DFT results

formula; case; theory; remark; result
bare Ru(0001); "bis(cyclopentadienyl)cobalt adsorbed on a full inhibitor layer of butanethiol (bound by BuSH → C4H9S* + ½ H2; 5.7 per nm²), less one molecule per cell,, 1.57 nm² cell"; rev-vdW-DF2//r2SCAN+rVV10; not checked against measurements; adsorption energy for molecular (undissociated) adsorption, negative if favourable -0.46 eV
clean (110) surface of tungsten; "reaction C3H7O* + H2O → iPrOH + OH* at a full inhibitor layer of isopropanol (bound by iPrOH → C3H7O* + ½ H2; 4.0 per nm²), 1.48 nm² cell"; RPBE//r2SCAN+rVV10; "r2SCAN+rVV10 missed its lab check on layers' densities and losses; includes a rearrangement of the surface; the top comes before the co-reactant splits"; activation barrier from the adsorbed state 0.12 eV
(101)-oriented α-cristobalite SiO2 with surface Si–H species at an areal density of 4.9 nm⁻²; RuO4 adsorbed, 1.63 nm² cell, gas at 10 Pa; transition-state theory on optB88-vdW//r2SCAN+rVV10; "not checked against measurements; a lower, reacted state exists"; log10(equilibrium coverage) of the molecularly adsorbed species at 250 °C, as a fraction of sites and with reactions neglected -8.3
TiN(111), with a full layer of O in the places of the next N, and H on one O in three, carrying the product of O-H* + Ru(tmm)(CO)3 → O-Ru(CO)3(tmm·H)*; H2 adsorbed, 0.93 nm² cell; transition-state theory on rev-vdW-DF2//r2SCAN+rVV10; "not checked against measurements; the precursor's own reaction is doubtful; the reference surface relaxed to a lower form"; common logarithm of k_des in s⁻¹ for the molecularly adsorbed species leaving intact at 450 °C 13.2
OH-terminated amorphous HfO2 (6.7 OH nm⁻²); "reaction O-H* + Hf(MeCp)2Me(OMe) → O-Hf(MeCp)2(OMe)* + CH4 (Hf(MeCp)2Me(OMe) = methoxo(methyl)bis(methylcyclopentadienyl)hafnium) at a full inhibitor layer of ethanol (bound by EtOH + OH* → C2H5O* + H2O; 5.9 per nm²), 1.19 nm² cell"; HSE06-D3(BJ)//r2SCAN+rVV10; "not checked against measurements; a surface atom is drawn up, over an unknown barrier; one patch of a glass that a learned potential made"; "reaction energy before product desorption, relative to the separated reactants -0.05 eV; overall reaction energy, separated reactants to separated products 0.16 eV"
bare Cu(100); "reaction [C4H9S]* + Hf(NMe2)4 → NMe2* + [C4H9S]Hf(NMe2)3 (Hf(NMe2)4 = tetrakis(dimethylamido)hafnium) at a full inhibitor layer of butanethiol (bound by BuSH → C4H9S* + ½ H2; 5.9 per nm²), less one molecule per cell,, 1.01 nm² cell, gas at 10 Pa"; transition-state theory on rev-vdW-DF2//r2SCAN+rVV10; "not checked against measurements; a surface atom is drawn up, over an unknown barrier; an inhibitor lifts off the surface, over an unknown barrier; from a constrained structure, not a true saddle; the reference layer relaxed to a lower form; with estimated vibrations"; log10[k(250 °C)/s⁻¹] for the adsorbed precursor state reacting -16.8